[ωB97X-D3(BJ)] homogeneous gas reaction in which RhH2F4 and AlH3 swap ligands to yield RhH3F3 and AlH2F (remark: a species has a lower, rearranged form): newly formed Rh–H bond distance in product 1 = 1.56 angstrom, Mayer bond index for the Rh-H bond formed in the first product = 0.78, Hirshfeld partial charge on the Rh atom of the first product = 0.69 e
[r2SCAN meta-GGA] cubic Sc2O3 (Ia-3), Cl migration by the interstitial mechanism, path: the lowest for long-range travel, charge +1 (remark: not checked against measurements): migration energy = 1.83 eV
[r2SCAN with half a core hole] amorphous oxide of In and Ga in the atomic ratio 2:1, O atom (neighbours Ga at 1.84 Å (which has 5 O), In at 2.10 Å (5 O), In at 2.52 Å (7 O), In at 2.57 Å (6 O)), defect-free, melt-quenched sample 4, broadened by 1 eV, energy scale aligned to the experimental peak of ZnO (remark: not checked against measurements; a learned potential made the glass): X-ray absorption cross-section σ at O K-edge peak 1 of 3 = 1.14 Mb, O K-edge XAS peak cross-section (peak 2 of 3) = 1.01 Mb, oxygen K-edge X-ray absorption cross section at peak 3 of 3 = 0.68 Mb
[HSE06-D3(BJ)//r2SCAN+rVV10 with a CCSD(T) cluster correction] α-cristobalite SiO2(101) with a single-silanol density of 4.9 nm⁻², reaction O-H* + SnMe4 → O-SnMe3* + CH4 (first ligand exchange), calculated in a cell of 1.63 square nanometers (remark: r2SCAN+rVV10 missed its lab check on barriers): energy barrier relative to the adsorbed reactants = 1.39 eV, energy of the transition state with respect to the infinitely separated reactants = 0.85 eV, back-reaction barrier from the surface-bound products = 2.36 eV, effective barrier with desorption included (largest climb from any state to a later one along the reaction path) = 1.39 eV
[rev-vdW-DF2] reaction Rh(Me-amd)(CO)2* → Rh(Me-amd)(CO)* + CO* on Rh(111) precovered with 1.9 Me-amd per nm², 1.57 nm² cell, Me-amd: N,N'-dimethylacetamidinate: TS Rh···C distance (bond cleavage) = 2.73 angstrom, TS imaginary mode frequency with a frozen slab (absolute value) = 167 cm⁻¹, net charge on the adsorbate at the saddle point (Bader partitioning) = -0.43 e, ZPVE correction to the forward barrier height = -0.01 eV
[DD-r2SCAN] wurtzite ZnO (P63mc, no. 186), complex formed by an O vacancy and a Na-for-Zn substitution, total magnetic moment 1 μB for q = 0 and 0 μB for q = -1 (remark: one charge is never the lowest (negative U)): (0/-) level relative to the valence band maximum = 2.53 eV, (0/-) level's depth below the conduction band minimum = 0.82 eV
[r2SCAN-D4/SMD//B3LYP-D4] the aqueous cleavage of the Si-O bond of Si(C2H5)(CH3)2-OSiH3 (a cluster model of a silylated oxide or low-k film) by HF with H3O⁺, 3 further explicit waters, etchant at 1 mol/L, its parts already together, direct path with no adduct (remark: this method missed its lab check; the change with temperature is unreliable): per-bond log10 TST rate (rate in s⁻¹) for 1 M preassociated etchant at T = 80 °C = -1.4
[HSE06 on r2SCAN geometries] amorphous oxide of In and Zn in the atomic ratio 2:1, Zn atom (bonded to 5 O; 3.50 Å from the defect) at an O vacancy with one H 2.8 Å away (charge -1; as H on metal; the missing O was bonded to 3 In; the metals nearest to the vacant site are In at 1.4 Å, Zn at 2.0 Å, Zn at 2.4 Å, In at 2.5 Å and Zn at 3.2 Å) (remark: such values missed their lab check; a learned potential made the glass; the structure isn't a minimum in HSE06; it may ionize in a larger cell; metals trap two of the electrons, and in HSE06 such forms are almost never as stable as charge +1): QCC C_Q for Zn-67 = -19.4 MHz
[TASK on r2SCAN+rVV10 geometries] rhenium-doped 2H-WSe2 (P63/mmc) at a doping concentration of 2.0×10²¹ cm⁻³ (12.5% of W sites), bulk van der Waals crystal, ordered neutral dopants, lattice fixed at undoped-host r2SCAN+rVV10 values, mm2 (C2v) site, without spin-orbit coupling (remark: not checked against measurements; another form is close in energy, and other methods may prefer it; its carriers are neither clearly free nor bound): centre of the Re d level in the conduction band measured from the top of the valence band = 2.13 eV, energy above the valence band edge of the bottom of the conduction-band Re d level = 1.52 eV, E_max(Re d level in CB) − E_v = 2.77 eV, fractional occupation of the Re d level in the conduction band = 0.0 %, Re contribution to the Re d-derived level in the conduction band = 33 %
[HSE06 hybrid DFT] ordered Hf0.5Zr0.5O2 (Pc, no. 7), complex formed by a N-for-O substitution and an Al-for-Hf substitution, polar orthorhombic phase, Hf and Zr in alternate (001) planes, charge +1, spin 1/2, on the O site with 2 Hf and 1 Zr at a mean 2.11 Å, about C1 symmetry, nucleus: Zr with 6 O at 2.03 to 2.22 Å and 1 N at 2.36 Å, 2.36 Å from the atom with the most spin (remark: the isotropic part is numerically unsure by about 3 MHz; the isotropic part lacks core polarization): A(⁹¹Zr) principal value (smallest in magnitude) = 7.95 MHz, zirconium-91 principal hyperfine coupling (intermediate in magnitude) = 8.09 MHz, ⁹¹Zr hyperfine interaction tensor eigenvalue of greatest magnitude = 9.48 MHz
[HSE06 hybrid DFT] bixbyite In2O3 (Ia-3), N on O's site, charge +2, spin 1/2, about C1 symmetry: net unpaired spin on all indium atoms combined = 0.01 electrons, net unpaired spin on all nitrogen atoms combined = 0.65 electrons, net unpaired spin on all oxygen atoms combined = 0.35 electrons
[r2SCAN meta-GGA] Si dangling bond (backed by three Si) with added H near the interface of HfO2/SiO2 on Si(001), 0.7 Å inside the Si from interface 4, where its bottom (001) surface meets SiO2 (remark: one site in one model; a lower structure may be missing; the same calculation in HSE06 missed its lab check): energy released on binding a free H atom, with the defect in charge state 0 both before and after = 3.32 eV, binding energy relative to an isolated H atom with the Fermi level at the Si valence band maximum (positive = bound) = 3.32 eV, binding energy relative to an isolated H atom with the Fermi level at Si midgap (positive = bound) = 3.32 eV, BE relative to gas-phase atomic H (E_C − E_F = 0 in Si, positive = favorable binding) = 3.09 eV
[rev-vdW-DF2] reaction AlF3* → AlF2* + F* on Al-terminated D023-ZrAl3(110) (remark: this method missed its lab check): activation energy (E_a) relative to the adsorbed reactant state = 0.53 eV, E_TS − E(gas-phase reactant) = -1.76 eV
[PBEsol on HSE06 geometries] α-Al2O3 (R-3c, no. 167), Bi-for-Al substitution, charge -1, spin 1/2, about C3 symmetry, nucleus: O with 4 Al at 1.88 to 2.00 Å, 2.95 Å from the atom with the most spin, mean of 3 alike: isotropic ¹⁷O hyperfine constant A_iso = -60.5 MHz, anisotropic ¹⁷O hyperfine coupling constant b (A∥ = a + 2b) = -5.11 MHz, ¹⁷O nuclear quadrupole coupling e²Qq/h = 2.14 MHz, site spin magnetisation (Voronoi-cell integration) = 0.060 electrons
[rev-vdW-DF2] HMe-amd adsorbed on Al/Cu-terminated θ-CuAl2(101), HMe-amd: N,N'-dimethylacetamidine (remark: this method missed its lab check on binding energies): ΔG_ads (harmonic approximation, 200 °C, 10 Pa) = -0.11 eV, ΔG_ads (harmonic approximation, 300 °C, 10 Pa) = 0.17 eV, ΔG_ads (harmonic approximation, 400 °C, 10 Pa) = 0.44 eV
[PBE0-D3(BJ)//ωB97X-D3(BJ)] the gas-phase dissociative ionization e⁻ + SbCl2(NEtMe) → SbCl(NEtMe) + Cl⁺ + 2 e⁻ (remark: not checked against measurements): minimum energy thermochemically required for the reaction at 0 K = 16.46 eV